Computed values

amorphous oxide with a metal composition of In:Ga:Zn = 1:4:1, O atom (bonded to 1 Ga and 2 Zn; 3.31 Å from the defect) at an O vacancy (charge 0; the missing O was bonded to 3 Ga and 1 Zn; nearest metals Ga at 1.4 Å, Ga at 1.8 Å, Ga at 2.4 Å, Zn at 2.5 Å and Ga at 3.7 Å) by HSE06 on r²SCAN geometries (remark: such values missed their lab check; a learned potential made the glass) => quadrupole coupling C_Q of ¹⁷O 4.91 MHz
a-Ga-Zn-O (cation ratio Ga:Zn = 5:1), O atom (bonded to 2 Ga and 1 Zn; 3.75 Å from the defect) at an O vacancy holding one H (charge -1; as H on metal; the missing O was bonded to 3 Ga; nearest metals Ga at 1.6 Å, Ga at 1.7 Å, Ga at 2.1 Å, Ga at 3.2 Å and Ga at 3.6 Å) by LAK on r²SCAN geometries (remark: such values missed their lab check; a learned potential made the glass; metals trap two of the electrons) => quadrupole coupling C_Q of ¹⁷O 4.05 MHz
a-Ga-Zn-O (cation ratio Ga:Zn = 1:1), O atom (bonded to 2 Ga and 1 Zn; 2.99 Å from the defect) at an O vacancy holding one H (charge +1; as H on metal; the missing O was bonded to 2 Ga and 2 Zn; nearest metals Ga at 1.8 Å, Ga at 2.1 Å, Zn at 2.4 Å, Zn at 2.4 Å and Zn at 3.5 Å) by LAK on r²SCAN geometries (remark: such values missed their lab check; a learned potential made the glass) => quadrupole coupling C_Q of ¹⁷O 5.28 MHz
amorphous oxide with a metal composition of In:Ga:Zn = 2:3:1, O atom (bonded to 1 In and 2 Ga; 3.95 Å from the defect) at an O vacancy holding one H (charge -1; as H on metal; the missing O was bonded to 2 In and 2 Ga; nearest metals In at 1.6 Å, In at 2.1 Å, Ga at 2.2 Å, Ga at 2.3 Å and Zn at 3.4 Å) by DFT-r2SCAN (remark: such values missed their lab check; a learned potential made the glass; metals trap two of the electrons, and in HSE06 such forms are almost never as stable as charge +1) => quadrupole coupling C_Q of ¹⁷O 5.88 MHz, field-gradient asymmetry η 0.47
a-Ga-Zn-O (cation ratio Ga:Zn = 2:1), O atom (bonded to 3 Ga; to 2 Ga and 1 Zn without the defect; 3.57 Å from the defect) at an O vacancy holding one H (charge +1; as H on metal; the missing O was bonded to 2 Ga and 1 Zn; nearest metals Ga at 1.7 Å, Zn at 3.0 Å, Ga at 3.0 Å, Ga at 3.2 Å and Ga at 3.5 Å) by HSE06 on r²SCAN geometries (remark: such values missed their lab check; a learned potential made the glass; includes a lasting rearrangement of the glass) => quadrupole coupling C_Q of ¹⁷O 5.43 MHz
a-In-Ga-O (cation ratio In:Ga = 1:5), O atom (bonded to 1 In and 2 Ga; 3.09 Å from the defect) at an O vacancy holding one H (charge -1; as H on metal; the missing O was bonded to 1 In and 2 Ga; nearest metals In at 1.8 Å, Ga at 2.0 Å, Ga at 2.2 Å, Ga at 3.3 Å and Ga at 3.5 Å) by DFT-r2SCAN (remark: such values missed their lab check; a learned potential made the glass; metals trap two of the electrons, and in HSE06 such forms are almost never as stable as charge +1) => quadrupole coupling C_Q of ¹⁷O 4.15 MHz, field-gradient asymmetry η 0.86
a-In-Ga-O (cation ratio In:Ga = 2:1), O atom (bonded to 1 In and 2 Ga; 2.93 Å from the defect) at an O vacancy holding one H (charge +1; as H on metal; the missing O was bonded to 2 In and 2 Ga; nearest metals In at 1.9 Å, Ga at 2.0 Å, In at 2.1 Å, Ga at 2.9 Å and Ga at 3.6 Å) by LAK on r²SCAN geometries (remark: such values missed their lab check; a learned potential made the glass; includes a lasting rearrangement of the glass) => quadrupole coupling C_Q of ¹⁷O 4.38 MHz
amorphous In-Ga-Zn oxide (In:Ga:Zn = 3:2:1), O atom (bonded to 2 In, 1 Ga and 1 Zn; 3.28 Å from the defect) at an O vacancy holding one H (charge +1; as H on metal; the missing O was bonded to 2 In and 2 Ga; nearest metals Ga at 1.8 Å, Ga at 2.1 Å, In at 2.5 Å, In at 2.6 Å and In at 3.6 Å) by HSE06 on r²SCAN geometries (remark: such values missed their lab check; a learned potential made the glass; the sign means little, as η is near 1) => quadrupole coupling C_Q of ¹⁷O -2.45 MHz